Computed values

formula  space group  case  method  remark  result
glassy InGaZnO4  -  one N2 molecule, guest in the most stable position of one cell, its centre 2.06 Å from the nearest atom of the empty glass, nearest guest–host pair N–Zn at 2.29 Å  r2SCAN on r2SCAN+rVV10 geometries  not checked against measurements; a learned potential made the glass; bonds of the glass change  solution energy (from the free gas, negative if bound) 1.88 eV
Ti2CN  I4_1/amd  Ir at the C position (Ir_C), atomically ordered alloy  PBEsol on r2SCAN geometries  not checked against measurements  solution energy (against bulk Ir and diamond) 5.97 eV
MoN  Pnma  interstitial Ta  RPBE on r2SCAN geometries  not checked against measurements; the perfect host can distort, which makes this less sure; it pushes an atom of Mo off its site  solution energy (against bulk Ta) 6.56 eV
TiTaN2  I4_1/amd  Mn at the Ti position (Mn_Ti), atomically ordered alloy  PBEsol on r2SCAN geometries  not checked against measurements  solution energy (against bulk Mn and bulk Ti) 3.33 eV
glassy ZnSnO3  -  one H2 molecule, guest in the most stable position of one cell, its centre 2.42 Å from the nearest atom of the empty glass, nearest guest–host pair H–O at 2.18 Å  r2SCAN+rVV10  not checked against measurements; a learned potential made the glass; for the intact gas, which may also react with the glass  solution energy (from the free gas, negative if bound) 0.10 eV; zero-point correction to the solution energy 0.14 eV
nickel monosilicide (NiSi)  Pnma  Nb at an interstitial site (Nb_i)  PBEsol on r2SCAN geometries  not checked against measurements; it pushes an atom of Ni off its site  solution energy (against bulk Nb) 2.55 eV
TiAlN2  I4_1/amd  In at an interstitial site (In_i), atomically ordered alloy  PBEsol on r2SCAN geometries  not checked against measurements; it pushes an atom of Ti off its site  solution energy (against bulk In) 12.45 eV
tungsten semicarbide (W2C)  P-31m  Ga at the W position (Ga_W)  RPBE on r2SCAN geometries  not checked against measurements  solution energy (against bulk Ga and bulk W) 1.69 eV
single interstitial La atom in a-MgAl2O4  -  charge state +3, E_F at midgap, averaged over the lowest-energy site of each cell  r2SCAN+rVV10 on r2SCAN geometries  not checked against measurements; a learned potential made the glass  solution energy (against bulk La) -3.53 eV; solution energy (against a free La atom) -7.75 eV
dinickel silicide (Ni2Si)  Pnma  In at the Si position (In_Si)  RPBE on r2SCAN geometries  not checked against measurements  solution energy (against bulk In and bulk Si) 1.84 eV
hafnium mononitride (HfN)  Fm-3m  Ge at the Hf position (Ge_Hf)  r2SCAN  not checked against measurements  solution energy (against bulk Ge and bulk Hf) 5.53 eV
rhodium monosilicide (RhSi)  Pnma  Ga at the Si position (Ga_Si), element-rich limits at μ_i = μ_i(pure element) or where a vacancy formation energy reaches zero, other compounds neglected  RPBE on r2SCAN geometries  not checked against measurements  solution energy (Rh-rich, Ga from bulk Ga) -0.93 eV; solution energy (Si-rich, Ga from bulk Ga) 0.65 eV
single interstitial Mo atom in a-TeO2  -  charge state +6, E_F at midgap, averaged over the lowest-energy site of each cell  r2SCAN  not checked against measurements; a learned potential made the glass  solution energy (against bulk Mo) -0.31 eV; solution energy (against a free Mo atom) -5.92 eV
single interstitial Rh atom in a-Zr2Al2O7  -  charge state +2, E_F at midgap, averaged over the lowest-energy site of each cell  r2SCAN+rVV10 on r2SCAN geometries  not checked against measurements; a learned potential made the glass  solution energy (against bulk Rh) 2.33 eV; solution energy (against a free Rh atom) -3.46 eV
tungsten mononitride (WN)  Pm-3m  O bound to the N vacancy, O adjacent to 4 W, relative to the defect-free crystal and gas-phase O2, pure N as reservoir for the removed N  PBEsol on rescaled r2SCAN geometries  not checked against measurements  solution energy (without zero-point energy) -2.01 eV; solution energy (with zero-point energy from r2SCAN) -1.98 eV
tantalum monocarbide (TaC)  Fm-3m  Be at the Ta position (Be_Ta), element-rich limits at μ_i = μ_i(pure element) or where a vacancy formation energy reaches zero, other compounds neglected  RPBE on r2SCAN geometries  not checked against measurements  solution energy (Ta-rich, Be from bulk Be) 1.76 eV; solution energy (C-rich, Be from bulk Be) 1.34 eV
titanium monosilicide (TiSi)  Pnma  vanadium at the Si position, element-rich limits at μ_i = μ_i(pure element) or where a vacancy formation energy reaches zero, other compounds neglected  optB86b-vdW on r2SCAN geometries  not checked against measurements  solution energy (Ti-rich, V from bulk V) 0.98 eV; solution energy (Si-rich, V from bulk V) 2.52 eV
single interstitial Ni atom in a-HfSiO4  -  charge 0 e, most stable site in each amorphous cell, cell-averaged  DD-PBE0 on r2SCAN geometries  not checked against measurements; a learned potential made the glass  solution energy (against a free Ni atom) -1.28 eV
NbC  Fm-3m  Sn on Nb's site, rich limits set by the pure elements or spontaneous vacancies, ignoring other compounds  r2SCAN  not checked against measurements  solution energy (Nb-rich, Sn from bulk Sn) 4.09 eV; solution energy (C-rich, Sn from bulk Sn) 4.02 eV
pentatitanium trisilicide (Ti5Si3)  P6_3/mcm  S bound to the Ti vacancy, ground-state Ti vacancy site, 5 Ti around S, vacancy formation counted, S referenced to gas-phase S2, removed Ti to the element  RPBE on rescaled r2SCAN geometries  not checked against measurements; a site further from the vacancy may bind it more  solution energy (without zero-point energy) -0.02 eV; solution energy (with zero-point energy from r2SCAN) 0.02 eV
single interstitial Ni atom in a-Y2O3  -  charge state +3, E_F at midgap, averaged over the lowest-energy site of each cell  r2SCAN+rVV10 on r2SCAN geometries  not checked against measurements; a learned potential made the glass; the glass settled further in some cells  solution energy (against bulk Ni) 2.88 eV; solution energy (against a free Ni atom) -1.96 eV
zirconium monocarbide (ZrC)  Fm-3m  Y at the Zr position (Y_Zr), element-rich limits at μ_i = μ_i(pure element) or where a vacancy formation energy reaches zero, other compounds neglected  optB86b-vdW on r2SCAN geometries  not checked against measurements  solution energy (Zr-rich, Y from bulk Y) 0.93 eV; solution energy (C-rich, Y from bulk Y) -0.26 eV
tantalum diboride (TaB2)  P6/mmm  K at the Ta position (K_Ta)  PBEsol on r2SCAN geometries  not checked against measurements  solution energy (against bulk K and bulk Ta) 4.53 eV
vanadium mononitride (VN)  P-6m2  Ge at an interstitial site (Ge_i)  optB86b-vdW on r2SCAN geometries  not checked against measurements; it pushes an atom of N off its site  solution energy (against bulk Ge) 11.60 eV